Simulation summary

Within r2SCAN+rVV10, the etch step (*O)3Si(CH3) + H2O(g) → (*O)2Si(CH3)(OH) + *OH (H2O breaking the Si-O back bond) on amorphous SiO2 functionalized with Si-CH3 at 4.1 groups per nm² (at the Si that starts bonded to O at 1.61, O at 1.64, O at 1.66 and C at 1.84 Å, whose 1.66 Å bond breaks, 1.45 nm² cell) (remark: not checked against measurements; one patch of a glass that a learned potential made; one site of one small amorphous model) is found to have a pre-reaction adsorption energy (negative = favorable) of -0.41 eV and a reaction energy at the most favourable site found (product relative to separated reactants) of -1.39 eV.
The etch step (*Si)SiF3 + HF(g) → *SiH + SiF4(g) (HF breaking the last Si-Si back bond; once the site has reacted with 2 F2) on Si(100)-(2×1), with one F on each dimer atom (1.18 nm² cell) was studied in ωB97M-V//r2SCAN+rVV10 (remark: not checked against measurements), where its pre-reaction adsorption energy, negative for a bound state equals -0.27 eV, its ΔE_rxn (separated reactants → separated products) equals -1.48 eV, its reaction energy from the separated reactants to the adsorbed products, before desorption equals -1.87 eV and its energy of the desorbed gaseous product relative to its adsorbed state equals 0.39 eV.
Within RPBE//r2SCAN+rVV10, the etch step (*Ge)(*GeH)2GeH + HBr(g) → (*Ge)(*GeH)2GeBr + H2(g) (HBr replacing H) on (110) surface of germanium with every outermost atom terminated by a single hydrogen atom (1.36 nm² cell) (remark: not checked against measurements) is found to have a pre-reaction adsorption energy (negative = favorable) of 0.05 eV, a ΔE (separated reactants → separated products) of -0.61 eV and a reaction energy from separated reactants to adsorbed products of 0.21 eV.
The reaction PH3(g) → PH2* + H* (dissociative adsorption) at the two atoms of one dimer (bare Si and bare Si) on bare Si(001)-2×1 surface with one Ge atom buried just below the reaction site (2.36 nm² cell) was studied in r2SCAN+rVV10 (remark: not checked against measurements), where its adsorption energy prior to reaction, negative for binding equals -1.32 eV and its reaction energy from separated reactants to product equals -2.40 eV.